DFT results

According to r2SCAN+U, bismuth manganese indium oxide (BiMn2InO6) (R3) has a magnetisation μ_0M of 0.78 T.
At the r²SCAN level, K2CrPuS4 (P2/m) shows a magnetisation μ_0M of 0.49 T and a spin polarisation P(E_F) of 100 %.
At the r2SCAN+U level, thallium mercury uranium bromide (Tl2HgUBr8) (P2/m) shows a magnetisation μ_0M of 0.050 T.
According to r²SCAN, Ni5Zn (C2/m) has a magnetisation μ_0M of 0.51 T and a spin polarisation P(E_F) of -64 %.
According to r²SCAN, CuMg2(PO4)2 (P-1) has a magnetisation μ_0M of 0.081 T.
According to r2SCAN+rVV10, K2PaI2Br4 (C2/m) has a magnetisation μ_0M of 0.034 T.
According to r²SCAN, europium copper phosphide (EuCu6P2) (P4/mmm) has a magnetisation μ_0M of 0.60 T and a spin polarisation P(E_F) of 35 %.
At the r²SCAN level, Mn5Ir (Cmmm) shows a magnetisation μ_0M of 0.42 T and a spin polarisation P(E_F) of -15 %.